Calculations on the Au (111)/YF3 (001) (β-YF3 type) interface with r2SCAN+rVV10 (remark: this method failed a lab check: a work of adhesion's change between two substrates) yield a W_sep of 0.52 J/m², a work of adhesion (limited to the metal's work of cohesion) of 0.52 J/m² and an angle of contact of 125 deg. Calculations on Sn(100) on MoB(112) (α-MoB structure) with r2SCAN+rVV10 yield a W_sep of 2.05 J/m², a work of adhesion (limited to the metal's work of cohesion) of 1.19 J/m², an angle of contact of 0 deg and an interface distance d_int of 2.01 Å. Calculations on the Ni (001)/Ta3N5 (110) (pseudobrookite type) interface with r2SCAN+rVV10 (remark: this method failed its lab check) yield a W_sep of 2.46 J/m², a work of adhesion (limited to the metal's work of cohesion) of 2.46 J/m² and an angle of contact of 99 deg. Calculations on Pm-3m TmAu(110) on Imma Zn2SnO4(010) [spinel (110)] with r2SCAN+rVV10 (remark: this method failed a lab check: work of separation) yield a W_sep of 3.75 J/m². Calculations on cubic GaSb (110) with a monoclinic HfS3 (001) overlayer with r2SCAN+rVV10 yield a W_sep of 0.24 J/m², a d_min (film–substrate) of 3.63 Å and an interface dipole of 0.15 eV. Calculations on the Pd (111)/ZrO2 (210) (polar orthorhombic hafnia structure) interface with r2SCAN+rVV10 (remark: this method failed a lab check: a work of adhesion's change between two substrates) yield a W_sep of 1.42 J/m², a work of adhesion (limited to the metal's work of cohesion) of 1.42 J/m² and an angle of contact of 104 deg. With r2SCAN+rVV10, we obtain for cubic InP (110) with a tetragonal TaO2 (110) overlayer (remark: this method failed a lab check: work of separation) a W_sep of 0.89 J/m². With r2SCAN+rVV10, we obtain for F-43m ZnTe(110) on P-4m2 AlInAs2(100) [zincblende (110)] a W_sep of 1.33 J/m², a closest approach of atoms across the junction of 2.40 Å and an interface dipole of -0.14 eV. With r2SCAN+rVV10, we obtain for trigonal MgBe2N2 (10-11) with an orthorhombic Cu3Sn (001) overlayer (remark: this method failed a lab check: work of separation) a W_sep of 0.70 J/m². Calculations on R-3m YOF(0001) on P-3m1 La2O3(0001) with r2SCAN+rVV10 yield a W_sep of 1.55 J/m², a d_min (film–substrate) of 2.38 Å and an interface dipole of 1.32 eV. Calculations on the Re (0001)/ZrC (001) (rock salt type) interface with r2SCAN+rVV10 yield a W_sep of 3.46 J/m², a work of adhesion (limited to the metal's work of cohesion) of 3.46 J/m², an angle of contact of 85 deg and an interface distance d_int of 2.17 Å. With r2SCAN+rVV10, we obtain for hexagonal Si3N4 (10-10) with a trigonal Ge2Sb2Te5 (0001) overlayer a W_sep of 0.73 J/m², a d_min (film–substrate) of 2.07 Å and an interface dipole of -0.27 eV. Calculations on the Ag (001)/WO3 (−101) (monoclinic tungsten trioxide type) interface with r2SCAN+rVV10 (remark: this method failed a lab check: a work of adhesion's change between two substrates) yield a W_sep of 0.72 J/m², a work of adhesion (limited to the metal's work of cohesion) of 0.72 J/m² and an angle of contact of 116 deg. With r2SCAN+rVV10, we obtain for the CuAu (101)/WSi2 (001) (molybdenum disilicide type) interface a W_sep of 2.65 J/m², a work of adhesion (limited to the metal's work of cohesion) of 2.65 J/m², an angle of contact of 28 deg and an interface distance d_int of 1.95 Å. Calculations on Pbcn Rh2S3(100) on F-43m GaSb(100) with r2SCAN+rVV10 yield a W_sep of 1.41 J/m², a d_min (film–substrate) of 2.41 Å and an interface dipole of 0.82 eV. Calculations on P-3m1 La2O3(0001) on Pnma SrIn2O4(001) with r2SCAN+rVV10 yield a W_sep of 1.27 J/m², a d_min (film–substrate) of 2.16 Å and an interface dipole of 0.60 eV. With r2SCAN+rVV10, we obtain for cubic AlAs (110) with a tetragonal Th2N2Te (101) overlayer a W_sep of 0.64 J/m², a d_min (film–substrate) of 1.81 Å and an interface dipole of -1.38 eV. With r2SCAN+rVV10, we obtain for the TiN (001)/Y2O3 (110) (bixbyite type) interface (remark: this method failed a lab check: a work of adhesion's change between two substrates) a W_sep of 1.17 J/m², a work of adhesion (limited to the metal's work of cohesion) of 1.17 J/m² and an angle of contact of 110 deg. With r2SCAN+rVV10, we obtain for P-3m1 Sb2Te(0001) on Pm-3m FeNi3(111) a W_sep of 1.73 J/m², a d_min (film–substrate) of 2.57 Å and an interfacial contact potential of -0.88 eV. Calculations on antifluorite Li2O (111) with a tetragonal ZnF2 (101) overlayer with r2SCAN+rVV10 yield a W_sep of 0.82 J/m², a d_min (film–substrate) of 1.88 Å and an interface dipole of 2.05 eV. With r2SCAN+rVV10, we obtain for hexagonal Nb2GaC (0001) with a cubic CoAl (110) overlayer a W_sep of 4.77 J/m², a d_min (film–substrate) of 2.38 Å and an interfacial contact potential of 0.24 eV. Calculations on P63/mmc Zr(0001) on Pm-3m Pd3Sn(111) with r2SCAN+rVV10 yield a W_sep of 3.80 J/m², a d_min (film–substrate) of 2.61 Å and an interfacial contact potential of -0.35 eV. Calculations on tetragonal CdGeAs2 (110) with a cubic CdS (110) overlayer with r2SCAN+rVV10 yield a W_sep of 1.16 J/m², a closest approach of atoms across the junction of 2.35 Å and an interface dipole of 0.17 eV. With r2SCAN+rVV10, we obtain for orthorhombic Sb2Se3 (100) with a cubic Laves phase PrPt2 (100) overlayer (remark: this method failed a lab check: work of separation) a W_sep of 2.52 J/m².